We ran r2SCAN+rVV10 on BaCu2Sb4 [Fddd] and found that its energy of formation is -0.30 eV/atom.
When Na2CuHgBr6 [P1] is calculated with r2SCAN+U+rVV10, the energy of formation is -0.96 eV/atom.
We ran r2SCAN+rVV10 on La3RhSe2 [I4/mmm] and found that its energy of formation is -1.73 eV/atom.
We ran r2SCAN meta-GGA on Hf4N [Pm-3m] and found that its energy of formation is -0.76 eV/atom.
When La6ZnSb15 [Imm2] is calculated with r2SCAN+rVV10, the energy of formation is -0.87 eV/atom.
We ran r2SCAN meta-GGA on Ca2Ag [Pnma] and found that its energy of formation is -0.20 eV/atom.
When YCo4Si6 [I-42m] is calculated with r2SCAN meta-GGA, the energy of formation is -0.46 eV/atom.
When SrPt2Cd4 [P4_2/mnm] is calculated with r2SCAN meta-GGA, the energy of formation is -0.53 eV/atom.
When Ba3Cu2O4Cl2 [Pmma] is calculated with r2SCAN+U, the energy of formation is -2.23 eV/atom.
When Li4Th3Si4 [Immm] is calculated with r2SCAN meta-GGA, the energy of formation is -0.55 eV/atom.
We ran r2SCAN meta-GGA on ordered Hf0.75Ti0.25Rh [P4/mmm] and found that its energy of formation is -0.84 eV/atom.
When Mn5SnBr12 [C2/m] is calculated with r2SCAN+U+rVV10, the energy of formation is -1.17 eV/atom.
When Na2Gd2MgSi4O12F2 [P21/c] is calculated with r2SCAN meta-GGA, the energy of formation is -3.25 eV/atom.
When C10H13BrO4S [P-1] is calculated with r2SCAN+rVV10, the energy of formation is -0.30 eV/atom.
We ran r2SCAN meta-GGA on ScMg3Zr3 [P6_3/m] and found that its energy of formation is 0.04 eV/atom.
We ran r2SCAN meta-GGA on Sr3Zn2Al7 [R-3m] and found that its energy of formation is -0.28 eV/atom.
We ran r2SCAN meta-GGA on SnP4O11 [P-1] and found that its energy of formation is -2.11 eV/atom.
We ran r2SCAN meta-GGA on Tl3CuF6 [R-3m] and found that its energy of formation is -1.89 eV/atom.
We ran r2SCAN meta-GGA on Mn2Pd9Bi [P4/mmm] and found that its energy of formation is -0.32 eV/atom.
When Ni3Cu2Al2 [C2/m] is calculated with r2SCAN meta-GGA, the energy of formation is -0.32 eV/atom.
We ran r2SCAN meta-GGA on Y2Co3ZnGe4 [P-4m2] and found that its energy of formation is -0.49 eV/atom.
We ran r2SCAN+rVV10 on RbNaAgAs [P2_1/m] and found that its energy of formation is -0.43 eV/atom.
When ErTi2Ga4 [I4/mmm] is calculated with r2SCAN meta-GGA, the energy of formation is -0.61 eV/atom.
When Zr2Ti5Ni2Al [P4/mbm] is calculated with r2SCAN meta-GGA, the energy of formation is -0.23 eV/atom.